Calculated properties

We ran r2SCAN+rVV10 on rhombohedral Sb2Te2Se (0001) on a monoclinic SrSiO3 (10-1) substrate and found that its W_sep is 0.31 J/m^2, its smallest cross-interface atomic separation is 3.03 angstrom and its interfacial dipole is 0.06 eV.